Computed values

compound, space group, case, functional, result
Pb2Sc2O5, P4/mmm, with the lattice vectors of Ba2Sc2O5, HSE06 hybrid DFT, electron effective mass 0.29 mₑ
Nb3S4Se2, P3m1, -, rev-vdW-DF2, calculated bandgap 0.0 eV